Calculated properties

Q: What does DFT (PBEsol) give for Si substituting for Cu at the (211) twin boundary in θ-CuAl2 (one solute atom per 0.74 nm²) (remark: not checked against measurements)?
A: The E_seg,min (from a substitutional site in bulk CuAl2, negative if bound) is -0.18 eV.

Q: What does r2SCAN meta-GGA give for Si substituting for Cu at the metastable form of the coincidence interface of Al-terminated θ-CuAl2(001) with Ta-terminated WC-type TaN(0001) (substituting on the most compressed Cu site, one solute atom per 1.08 nm², matched at 3:15 surface cells, rotated by 15°, TaN strained by 0.1% and -3.7%) (remark: not checked against measurements; an idealized interface, with no sites tried inside the TaN; the clean interface may be only metastable)?
A: The E_seg vs. substitutional solute in bulk CuAl2 (E_seg < 0: segregation favored) is -0.14 eV.